{"formula": "TiCrC2", "sg": "R-3m", "case": "N substituting for C, 1 in 14", "xc": "GGA-PBE", "remark": "doubtful: the cells may be in different spin or electronic states, so their differences needn't come from the stated change", "net spin magnetisation per cell [μ_B]": 1.241}